Computed values

hexagonal Nb4InC2Te in P-6m2 / r2SCAN-L / E_f: -0.4 eV/atom
rhombohedral HfNF in R-3m / HSE06 / E_f: -2.6 eV/atom
CdSnO3 in Pnma / SevenNet-l3i5 (machine-learned potential) / E_f: -1.4 eV/atom
hexagonal La2AgCuSi2 in P-6m2 / PBEsol / E_f: -0.6 eV/atom
tetragonal V3AuCu in I4mm / HSE06 (remark: doubtful: it includes the strain energy of another functional's geometry) / E_f: 0.0 eV/atom
cubic Cs2HgPbCl6 in Fm-3m / PET-MAD-S 1.6 (machine-learned potential) / E_f: -1.6 eV/atom
monoclinic La3Y2Ta2O12 in Cm / PBEsol / E_f: -3.4 eV/atom
orthorhombic Na2PdO2 in Cmc21 / PBEsol / E_f: -1.1 eV/atom